Computed values

When Ti4VN5 [R-3m] is calculated with TPSS (remark: doubtful: it includes the strain energy of another functional's geometry), the formation energy is -1.7 eV per atom.
When ReMoS4 [R3m, rhombohedral] is calculated with LDA (remark: doubtful: it includes the strain energy of another functional's geometry), the formation energy is -0.9 eV per atom.
When ZnTaO3 [Pm-3m] is calculated with vdW-DF, the formation energy is -2.3 eV per atom.
We ran r2SCAN on Cd2SbCl [P3m1] (remark: doubtful: it includes the strain energy of another functional's geometry) and found that its formation energy is -0.4 eV per atom.
When orthorhombic iron ditelluride is calculated with rev-vdW-DF2, the formation energy is -0.2 eV per atom. As measured, FeTe2 (Pnnm) has a formation enthalpy of -17.3 kcal/mol (ε, 298 K).
We ran rev-vdW-DF2 on Mo3WS8 [Pmm2, orthorhombic] and found that its formation energy is -1.0 eV per atom.
When stannite-type copper zinc germanium sulfide is calculated with SevenNet-0 (machine-learned potential), the formation energy is -0.5 eV per atom.
When NbSiC2 [Ima2, orthorhombic] is calculated with PBEsol (remark: doubtful: it includes the strain energy of another functional's geometry), the formation energy is 0.2 eV per atom.
We ran PBE+D3(BJ) on Mo3VS5Se3 [P3m1] and found that its formation energy is -0.9 eV per atom.
We ran PBEsol on CdSnO3 [Pca21] and found that its formation energy is -1.4 eV per atom.
We ran rev-vdW-DF2 on Si3C2Sn [P3m1, trigonal] and found that its formation energy is 0.2 eV per atom.
We ran r2SCAN on Ti2SnPb3O9 [P4/mmm, tetragonal] (remark: doubtful: it includes the strain energy of another functional's geometry) and found that its formation energy is -2.2 eV per atom.
We ran PBEsol on Hg3Cd3P4 [P-42m, tetragonal] (remark: doubtful: it includes the strain energy of another functional's geometry) and found that its formation energy is 0.3 eV per atom.
We ran rSCAN on WTaS2Se2 [Pm, monoclinic] (remark: doubtful: it includes the strain energy of another functional's geometry) and found that its formation energy is -0.9 eV per atom.
We ran PBEsol on IrNiGe [P63/mmc] and found that its formation energy is -0.2 eV per atom.
When HfTa5N6 [P-62m, hexagonal] is calculated with SevenNet-l3i5 (machine-learned potential), the formation energy is -1.2 eV per atom.
We ran r2SCAN on zirconium titanate [Pnc2, orthorhombic] and found that its formation energy is -3.5 eV per atom. Experiment gives ZrTiO4 (Pbcn) a formation enthalpy of -2024.1 kJ/mol (298 K).
We ran PBE on Sn7Mn2Sc3 [Cmmm, orthorhombic] and found that its formation energy is -0.1 eV per atom.
When GaIn3NAs3 [Pmm2, orthorhombic] is calculated with MACE-MPA-0 (machine-learned potential), the formation energy is -0.1 eV per atom.
When Cs2PtBr3F3 [Fmm2] is calculated with PET-MAD-S 1.6 (machine-learned potential), the formation energy is -1.8 eV per atom.
We ran LDA on Sn2GeSiSe8 [Cmm2, orthorhombic] and found that its formation energy is -0.1 eV per atom.
When WGa3In3O12 [R3, rhombohedral] is calculated with optB86b-vdW, the formation energy is -1.9 eV per atom.
We ran PBEsol on Au3Sb [Pmm2, orthorhombic] and found that its formation energy is 0.1 eV per atom.
When W5ZrN6 [C2/m, monoclinic] is calculated with PBE (remark: doubtful: it includes the strain energy of another functional's geometry), the formation energy is -0.2 eV per atom.